Calculated properties

* Cu2Ag (110) [I4/mmm], 7.7-Å-thick slab: mBEEF (remark: doubtful: it includes the strain energy of another functional's geometry) surface energy γ 1.08 J/m2
* Ga2In3Te5 (010) [C2/m], 8.5-Å-thick slab: DFT (LDA) (remark: doubtful: it includes the strain energy of another functional's geometry) surface energy γ 0.47 J/m2
* Sn3InLa3 (001) [C2/m], 14.7-Å-thick slab: PET-OMat-S (machine-learned potential) surface energy γ 0.73 J/m2
* In2Hf6S (111) [Fm-3m], 10.5-Å-thick slab: r²SCAN+D3(BJ) surface energy γ 2.27 J/m2
* CuIrTi4 (110) [P4/mmm], 4.2-Å-thick slab: DFT (LDA) (remark: doubtful: it includes the strain energy of another functional's geometry) surface energy γ 2.45 J/m2
* BiIn2NiPd (11-20) [P3m1], 8.9-Å-thick slab: MACE-MPA-0 (machine-learned potential) surface energy γ 0.58 J/m2
* GaZnAg2Sc4 (11-20) [R-3m], 11.8-Å-thick slab: r²SCAN+SOC (remark: doubtful: it includes the strain energy of another functional's geometry) surface energy γ 1.32 J/m2
* RbAu2PSe4 [I222], (010) surface, 12.0 Å film: PBEsol+D3(BJ) (remark: doubtful: it includes the strain energy of another functional's geometry) surface energy γ 0.38 J/m2
* Au6SrSi (11-20) [R-3m], 10.1-Å-thick slab: vdW-DF (remark: doubtful: it includes the strain energy of another functional's geometry) surface energy γ 0.80 J/m2
* PuBi [Fm-3m], (110) surface, 11.1 Å film: PET-OMat-S (machine-learned potential) (remark: not the ground state) surface energy γ 0.77 J/m2
* Mo6WTa5 (001) [Immm], 13.5-Å-thick slab: DFT (r2SCAN) surface energy γ 2.97 J/m2
* In2Au3Pd (100) [C2/m], 11.9-Å-thick slab: DFT (r2SCAN) (remark: doubtful: it includes the strain energy of another functional's geometry) surface energy γ 0.93 J/m2
* Ba6Pt2Au [P-31m], (10-10) surface, 13.7 Å film: r²SCAN+rVV10+SOC (remark: doubtful: it includes the strain energy of another functional's geometry) surface energy γ 0.62 J/m2
* SrAgAl2Si [Imm2], (100) surface, 6.3 Å film: HISS+SOC (remark: doubtful: it includes the strain energy of another functional's geometry) surface energy γ 1.12 J/m2
* Zn5Cu4Ag (110) [P4/mmm], 6.0-Å-thick slab: DFT (r2SCAN) surface energy γ 1.32 J/m2
* GaCuMn (10-10) [P63/mmc], 10.6-Å-thick slab: DFT (LDA) (remark: doubtful: it includes the strain energy of another functional's geometry) surface energy γ 2.31 J/m2
* SrH4N2 (001) [I41/amd], 5.5-Å-thick slab: optPBE-vdW surface energy γ 0.47 J/m2
* FrK2As [Fm-3m], (110) surface, 5.9 Å film: HISS (remark: doubtful: it includes the strain energy of another functional's geometry) surface energy γ 0.15 J/m2
* Pd4RhCa5 (110) [P4/mmm], 9.9-Å-thick slab: r²SCAN+rVV10 surface energy γ 1.04 J/m2
* SnPt5 (010) [Cmmm], 11.9-Å-thick slab: r²SCAN+SOC surface energy γ 1.91 J/m2
* KGeF3 (100) [P21/m], 13.5-Å-thick slab: DFT (LDA) (remark: doubtful: it includes the strain energy of another functional's geometry) surface energy γ 0.19 J/m2
* Ru2Ta (101) [I41/amd], 7.6-Å-thick slab: r²SCAN+SOC (remark: doubtful: it includes the strain energy of another functional's geometry) surface energy γ 3.14 J/m2
* Mg2BaO3 (100) [Immm], 8.9-Å-thick slab: MACE-MPA-0 (machine-learned potential) surface energy γ 1.13 J/m2
* NiCaCN (100) [P4/nmm], 8.6-Å-thick slab: DFT-PBEsol surface energy γ 1.55 J/m2